crystal & symmetry & case & theory & remark & result \\
\hline
tetragonal Ag₂CoSnS₄ (silver cobalt tin sulfide) & #121 & (100) plane strained biaxially by -0.8% & r2SCAN meta-GGA & - & ω_max(Γ) of the simulation cell 342.8 cm⁻¹; maximum local spin moment 2.366 μ_B; strain energy 0.443 meV/atom; mean in-plane stress σ∥ (positive = tensile) -0.394 GPa \\
tetragonal Co₂CrS₄ (cobalt chromium sulfide) & #111 & - & r2SCAN+rVV10 & doubtful: the run may have ended in a false, metastable or unconverged electronic or spin state & ω_max(Γ) of the simulation cell 494.8 cm⁻¹ \\
monoclinic Mg₂Ca₂Sr₂Sb₃As & #8 & - & HSE06 hybrid DFT & - & ω_max(Γ) of the simulation cell 268.6 cm⁻¹ \\
Cs2PtSTe & Imm2 & - & HSE06 hybrid DFT & - & ω_max(Γ) of the simulation cell 300.9 cm⁻¹ \\